Al1 In3 Se10 Ti2 [P1, no. 1]
functional: r2SCAN+rVV10
volumetric mass density: 5.30 g/cc
atomisation energy per atom: 3.91 eV/atom

HfB2O5 [Pbcn]
functional: r²SCAN
volumetric mass density: 5.05 g/cc
energy relative to competing phases: 52 meV/atom
atomisation energy per atom: 7.11 eV/atom

As3 Cu2 P1 Si2 [Pmn2_1, no. 31]
functional: r²SCAN
volumetric mass density: 4.68 g/cc
atomisation energy per atom: 3.73 eV/atom
density of states at the Fermi level: 0.364 per eV per atom

Sc2CoRh [P4/mmm]
functional: r²SCAN
volumetric mass density: 6.48 g/cc
atomisation energy per atom: 5.24 eV/atom
density of states at the Fermi level: 0.266 per eV per atom

O4 Ru1 V1 [P2_1/c, no. 14]
functional: r²SCAN
volumetric mass density: 5.95 g/cc
energy relative to competing phases: -17 meV/atom
atomisation energy per atom: 5.65 eV/atom
density of states at the Fermi level: 0.22 per eV per atom

Li4Ag2Te3 [P-3m1]
functional: r2SCAN+D4
volumetric mass density: 4.96 g/cc
energy relative to competing phases: 15 meV/atom

Mo1 Tc7 Zr4 [P-3m1, no. 164]
functional: GGA-PBEsol
volumetric mass density: 9.44 g/cc
energy relative to competing phases: 16 meV/atom
density of states at the Fermi level: 1.08 per eV per atom

TaSi2P4 [R3m]
functional: r2SCAN+D4
volumetric mass density: 4.44 g/cc
density of states at the Fermi level: 0.297 per eV per atom

Nb2 Ni3 Rh1 Zn2 [Pn-3m, no. 224]
functional: r²SCAN
volumetric mass density: 9.18 g/cc
energy relative to competing phases: 75 meV/atom
atomisation energy per atom: 4.67 eV/atom
density of states at the Fermi level: 0.84 per eV per atom

Cu8ZnCoTa6O24 [R-3]
functional: r2SCAN+U
volumetric mass density: 8.07 g/cc
energy relative to competing phases: 76 meV/atom

N1 Pd1 Ti3 [Pm-3m, no. 221]
functional: r²SCAN
volumetric mass density: 6.40 g/cc
atomisation energy per atom: 5.70 eV/atom
density of states at the Fermi level: 0.43 per eV per atom

Mo3 V2 [R-3m, no. 166]
functional: r²SCAN
volumetric mass density: 8.86 g/cc
energy relative to competing phases: -4 meV/atom
atomisation energy per atom: 5.38 eV/atom
density of states at the Fermi level: 0.57 per eV per atom